Computed values

wurtzite InN (P63mc), W on In's site, charge +3, no free-carrier scattering, 1e20 defects/cm³
functional: r²SCAN + T-matrix and Boltzmann transport
remark: this method missed its lab check on dopants that give free carriers
mean phonon-defect scattering rate from the mass change alone (0.5 THz): 0.0076 ns⁻¹
mean phonon-defect scattering rate from the mass change alone (1 THz): 0.14 ns⁻¹
mean phonon-defect scattering rate from the mass change alone (1.5 THz): 0.95 ns⁻¹
mean phonon-defect scattering rate from the mass change alone (2 THz): 5.4 ns⁻¹
mean phonon-defect scattering rate from the mass change alone (3 THz): 19 ns⁻¹
mean phonon-defect scattering rate from the mass change alone (4 THz): 14 ns⁻¹

bixbyite In2O3 (Ia-3), Si on O's site, charge +4, Si relaxed off the site, like an interstitial beside a vacancy, no free-carrier scattering, 1e20 defects/cm³
functional: HSE06 (partly with r²SCAN force constants) + T-matrix and Boltzmann transport
remark: the same calculation in r2SCAN missed its lab check on dopants that give free carriers
mean phonon-defect scattering rate from the mass change alone (0.5 THz): 0.00016 ns⁻¹
mean phonon-defect scattering rate from the mass change alone (1 THz): 0.0025 ns⁻¹
mean phonon-defect scattering rate from the mass change alone (1.5 THz): 0.012 ns⁻¹
mean phonon-defect scattering rate from the mass change alone (2 THz): 0.038 ns⁻¹
mean phonon-defect scattering rate from the mass change alone (3 THz): 0.15 ns⁻¹
mean phonon-defect scattering rate from the mass change alone (4 THz): 0.18 ns⁻¹

monoclinic gallium sesquioxide, Pd-on-Ga substitution (Pd_Ga), octahedral Ga site, charge +1, no free-carrier scattering, 1e20 defects/cm³
functional: r²SCAN + T-matrix and Boltzmann transport
remark: this method missed its lab check on dopants that give free carriers; the longest shear waves are probably too slow
mean phonon-defect scattering rate from the mass change alone (1 THz): 0.024 ns⁻¹

InAs (indium monoarsenide), La-on-In substitution (La_In), neutral, 1e20 defects/cm³
functional: HSE06 (partly with r²SCAN force constants) + T-matrix and Boltzmann transport
remark: the same calculation in r2SCAN missed its lab check; from a small supercell, whose images affect the defect strongly
mean phonon-defect scattering rate from the mass change alone (0.5 THz): 0.0026 ns⁻¹
mean phonon-defect scattering rate from the mass change alone (1 THz): 0.079 ns⁻¹
mean phonon-defect scattering rate from the mass change alone (1.5 THz): 1.8 ns⁻¹
mean phonon-defect scattering rate from the mass change alone (2 THz): 1.9 ns⁻¹

wurtzite ZnO (P63mc), Au on Zn's site, charge +1, Au relaxed off the site, no free-carrier scattering, 1e20 defects/cm³
functional: HSE06 (partly with r²SCAN force constants) + T-matrix and Boltzmann transport
remark: the same calculation in r2SCAN missed its lab check on dopants that give free carriers
mean phonon-defect scattering rate from the mass change alone (1.5 THz): 8.1 ns⁻¹
mean phonon-defect scattering rate from the mass change alone (2 THz): 68 ns⁻¹
mean phonon-defect scattering rate from the mass change alone (3 THz): 34 ns⁻¹
mean phonon-defect scattering rate from the mass change alone (4 THz): 29 ns⁻¹

ZnInGaO4 (IGZO) (R3m, rhombohedral), Si-on-O substitution (Si_O), ordered model, (1 Zn + 3 In)-coordinated O site, charge +4, Si relaxed off the site, like an interstitial beside a vacancy, no free-carrier scattering, 1e20 defects/cm³
functional: r²SCAN + T-matrix and Boltzmann transport
remark: this method missed its lab check on dopants that give free carriers; the real, disordered material conducts heat much less well; rough, as an atom is too loosely held to be harmonic
mean phonon-defect scattering rate from the mass change alone (0.5 THz): 0.00017 ns⁻¹
mean phonon-defect scattering rate from the mass change alone (1 THz): 0.0026 ns⁻¹
mean phonon-defect scattering rate from the mass change alone (1.5 THz): 0.012 ns⁻¹
mean phonon-defect scattering rate from the mass change alone (2 THz): 0.031 ns⁻¹
mean phonon-defect scattering rate from the mass change alone (3 THz): 0.26 ns⁻¹
mean phonon-defect scattering rate from the mass change alone (4 THz): 0.40 ns⁻¹

α-aluminum(III) oxide, Fe-on-Al substitution (Fe_Al), charge +1, 2 unpaired electrons, no free-carrier scattering, 1e20 defects/cm³
functional: r²SCAN + T-matrix and Boltzmann transport
remark: this method missed its lab check on dopants that give free carriers; leaves out scattering by the defect's spin or reorientation; the change in the bonds probably reaches beyond the atoms calculated
mean phonon-defect scattering rate from the mass change alone (2 THz): 0.089 ns⁻¹
mean phonon-defect scattering rate from the mass change alone (3 THz): 0.55 ns⁻¹
mean phonon-defect scattering rate from the mass change alone (4 THz): 2.4 ns⁻¹
mean phonon-defect scattering rate from the mass change alone (6 THz): 39 ns⁻¹
mean phonon-defect scattering rate from the mass change alone (8 THz): 73 ns⁻¹
mean phonon-defect scattering rate from the mass change alone (12 THz): 34 ns⁻¹

beta-trisilicon tetranitride (P6_3/m, hexagonal), Ga-on-Si substitution (Ga_Si), neutral, 1 unpaired electron, 1e20 defects/cm³
functional: r²SCAN + T-matrix and Boltzmann transport
remark: this method missed its lab check; leaves out scattering by the defect's spin or reorientation; this method makes the pure crystal's conductivity far too high; sensitive to a small gap between the defect's levels
mean phonon-defect scattering rate from the mass change alone (2 THz): 0.32 ns⁻¹
mean phonon-defect scattering rate from the mass change alone (3 THz): 2.5 ns⁻¹
mean phonon-defect scattering rate from the mass change alone (4 THz): 7.7 ns⁻¹
mean phonon-defect scattering rate from the mass change alone (6 THz): 75 ns⁻¹
mean phonon-defect scattering rate from the mass change alone (8 THz): 72 ns⁻¹
mean phonon-defect scattering rate from the mass change alone (12 THz): 48 ns⁻¹

zincblende Ge0.5Si0.5, Ag-on-Ge substitution (Ag_Ge), ordered model, charge -1, no free-carrier scattering, 1e20 defects/cm³
functional: r²SCAN + T-matrix and Boltzmann transport
remark: this method missed its lab check on dopants that give free carriers; rough, as its electronic state depends on the k-points; the real, disordered material conducts heat much less well; sensitive to a small gap between the defect's levels
mean phonon-defect scattering rate from the mass change alone (0.5 THz): 0.0023 ns⁻¹
mean phonon-defect scattering rate from the mass change alone (1 THz): 0.043 ns⁻¹
mean phonon-defect scattering rate from the mass change alone (1.5 THz): 0.28 ns⁻¹
mean phonon-defect scattering rate from the mass change alone (2 THz): 1.6 ns⁻¹
mean phonon-defect scattering rate from the mass change alone (3 THz): 20 ns⁻¹
mean phonon-defect scattering rate from the mass change alone (4 THz): 13 ns⁻¹

4H-SiC (P63mc), Y on Si's site, 4H polytype, quasi-cubic (k) Si site, neutral, 1 unpaired electron, 1e20 defects/cm³
functional: r²SCAN + T-matrix and Boltzmann transport
remark: this method missed its lab check; leaves out scattering by the defect's spin or reorientation; rough, as its electronic state depends on the k-points
mean phonon-defect scattering rate from the mass change alone (2 THz): 0.40 ns⁻¹
mean phonon-defect scattering rate from the mass change alone (3 THz): 2.6 ns⁻¹
mean phonon-defect scattering rate from the mass change alone (4 THz): 13 ns⁻¹
mean phonon-defect scattering rate from the mass change alone (6 THz): 270 ns⁻¹
mean phonon-defect scattering rate from the mass change alone (8 THz): 99 ns⁻¹
mean phonon-defect scattering rate from the mass change alone (12 THz): 58 ns⁻¹